Computed values

Crystal & Space group & Case & Method & Remark & Shortest distance between two atoms [Å] \\
\hline
MoRuGe$_2$ & P2$_1$, no. 4 & - & DFT-PBEsol & - & 2.426 \\
IrCS$_4$ & P2$_1$/c, no. 14 & - & DFT-PBEsol & - & 1.569 \\
ZnGeN$_2$ & P2$_1$/c, no. 14 & - & DFT-PBEsol & - & 1.863 \\
HfTi2NbN4 & C2/m & - & DFT-PBEsol & - & 2.076 \\
Ba$_2$LaTaO$_6$ & C2/m, no. 12 & - & DFT-PBEsol & - & 2.000 \\
ordered NiGe$_{0.5}$Si$_{0.5}$ & P2$_1$, no. 4 & - & DFT-PBE & - & 2.349 \\
RuRh & C2 & - & DFT-PBEsol & - & 2.632 \\
ZnSiO$_3$ & C2/m, no. 12 & - & DFT-PBE & - & 1.752 \\
ordered Ga$_{0.6}$Al$_{0.4}$As$_{0.2}$Sb$_{0.8}$ & Cm, no. 8 & - & DFT-PBEsol & - & 2.472 \\
Te$_8$S & C2, no. 5 & - & DFT-PBEsol & - & 2.524 \\
SnGeSb$_2$Te$_5$ & Cm, no. 8 & - & DFT-PBEsol & - & 2.828 \\
TaVO$_5$ & P2$_1$/m, no. 11 & - & DFT-r2SCAN & - & 1.599 \\
W2MoSi6 & C2/m & - & DFT-PBE & - & 2.594 \\
NiAs2 & C2/c & - & DFT-PBEsol & - & 2.284 \\
ordered Ga$_{0.5}$Al$_{0.5}$As & Cm, no. 8 & - & DFT-PBEsol & - & 2.456 \\
CdZn2SSe2 & Cm & - & DFT-PBE & - & 2.357 \\
La$_2$YScO$_6$ & Cm, no. 8 & - & DFT (LDA) & - & 2.014 \\
bcc Fe & Im-3m, no. 229 & (111) face, 5.6 Å film & DFT-PBEsol & doubtful & 2.314 \\
HfZrMo2C4 & C2/m & - & DFT-PBEsol & - & 2.181 \\
ordered Hf$_{0.5}$Ti$_{0.5}$Se$_2$ & Pc, no. 7 & - & DFT-PBEsol & - & 2.462 \\
CsCrCl3 & C2/m & - & DFT-PBEsol & not the ground state & 2.355 \\
Hf$_4$AuCu & C2/m, no. 12 & - & DFT-PBE & - & 2.890 \\
Nb$_2$Cr$_2$CN & P2$_1$/m, no. 11 & (010) face, 9.1 Å film & DFT-PBEsol & doubtful: a missing or small moment may come from starting with too little spin, or none & 1.898 \\
K$_2$PbSiTe$_4$ & C2/m, no. 12 & - & DFT-PBE & - & 2.783 \\
HfGeN2O & Cc & - & DFT-PBE & - & 1.780 \\
CdAl5 & P2/m & - & DFT-PBE & - & 2.785 \\
wolframite-type ScTaO$_4$ & - & - & DFT-PBE & - & 1.909 \\
FeVSi$_2$ & P2$_1$, no. 4 & - & DFT-PBEsol & - & 2.230 \\
Cd$_2$Hg$_3$ZnTe$_6$ & Cm, no. 8 & - & DFT (LDA) & - & 2.611 \\
GaAl$_2$As$_2$Sb & Cm, no. 8 & - & DFT-PBE & - & 2.486 \\
CoAl2 & P2/m & - & DFT-PBE & - & 2.468 \\
ordered Sn$_{0.5}$Ge$_{0.5}$O$_2$ & P2$_1$/c, no. 14 & - & DFT-PBE & - & 1.887 \\